First-principles data

a free-standing (100) slab of antipolar orthorhombic (Pbca) HfO2 with 6 cation layers (indexed on a 10.0 × 5.2 × 5.0 Å cell, with 3 H2O taken up on each face per 26 Å² cell) was studied in r²SCAN+rVV10 (remark: not checked against measurements), where its avg. bond length of surface O (CN = 4) equals 2.16 angstrom, its average Bader charge of 4-fold coordinated surface O equals -1.34 e, its average bond length d_avg between surface OH and its 1 coordinating cation equals 2.02 angstrom, its net Bader charge averaged over surface OH units each bonded to 1 metal ion equals -0.67 e, its average metal–OH bond length of surface μ_2-OH equals 2.13 angstrom and its average Bader charge per surface OH group with 2 cation neighbors equals -0.68 e.

a freestanding (010)-oriented ZrO2 thin film 6 cation layers thick, cut from the ferroelectric orthorhombic Pca2_1 phase (polar axis c, with 2 × (O added as a peroxide) on each face per 27 Å² cell) was studied in r²SCAN+rVV10 (remark: not checked against measurements), where its avg. bond length of surface O (CN = 4) equals 2.19 angstrom, its average Bader charge of 4-fold coordinated surface O equals -1.35 e, its mean bond length of peroxide O bound to 1 cation (at the surface) equals 1.97 Å, its mean Bader charge of peroxide O bound to 1 cation (at the surface) equals -0.59 e, its mean bond length of peroxide O bound to 2 cations (at the surface) equals 2.15 Å and its mean Bader charge of peroxide O bound to 2 cations (at the surface) equals -0.65 e.